r2SCAN ΔSCF on r2SCAN+rVV10 geometries predicts that a Ti atom (in Cl3Ti; bonded to 3 Cl, and to 2 O of the surface) of the adsorbed product of the step TiCl4 → TiCl3* + Cl* on bare (010)-oriented β-Ga2O3 surface (coverage 0.73 × 10¹⁴ cm⁻²) (remark: not checked against measurements; the surface is metastable, as it has a lower form; the product may have lower forms; less sure for a transition metal in a compound) has an initial-state part of the Ti 2p3/2 shift (relative to Ti bonded to 4 Cl in gaseous TiCl4) of 0.18 eV.

r2SCAN ΔSCF on r2SCAN+rVV10 geometries gives a surface Ti atom (bonded to 4 O and 2 F, and to O of the adsorbate; 1.5 Å below the adsorbate-free surface's top heavy atom) beside intact adsorbed MeOH on fluorinated rutile TiO2(110), with 5.2 terminal F and 5.2 bridging F per nm² (coverage 0.87 per nm²) (remark: its lab check passed, but had no case like this; one of several forms of this termination; the surface is metastable, as it has a lower form; less sure for a transition metal in a compound) an initial-state part of the Ti 2p3/2 shift (relative to the substrate's own line) of 0.76 eV.

r2SCAN ΔSCF on r2SCAN+rVV10 geometries predicts that a Ti atom (bonded to 4 Cl, and to 2 F of the surface) of intact adsorbed TiCl4 on AlN(0001) with 3/4 ML of F (1 ML = one per top-layer Al atom) (coverage 1.00 × 10¹⁴ cm⁻²) (remark: not checked against measurements; the slab has an unscreened polarization field; a bond of the surface opens; less sure for a transition metal in a compound) has an initial-state part of the Ti 2p3/2 shift (relative to Ti bonded to 4 Cl in gaseous TiCl4) of 1.33 eV.